Formula  System  Functional  Remark  Result
single gas-phase pair of neutral Br atoms  lowest electronic state found, head-on collision, by centre-of-mass energy  scalar-relativistic Hartree-Fock  not checked against measurements  apsis of the collision at 1000 eV 0.617 Å; apsis of the collision at 3000 eV 0.4314 Å
amorphous Si3N4 with 4.3 NH2 and 4.3 NH per nm²  bis(ethylcyclopentadienyl)ruthenium adsorbed on a full inhibitor layer of hexafluoroacetylacetone (enol) (bound by Hhfac + NH2* → C5HO2F6* + NH3; 1.7 per nm²), 1.16 nm² cell  r2SCAN+rVV10  not checked against measurements; one patch of a glass that a learned potential made; the slab has a lower form  ΔE_ads for the molecularly adsorbed state (negative = stable) -0.71 eV